{"formula": "CH3SH···NH(CH3)2", "xc": "B3LYP-D3(BJ)", "donor bond length change (complex − monomer) [pm]": 1.40}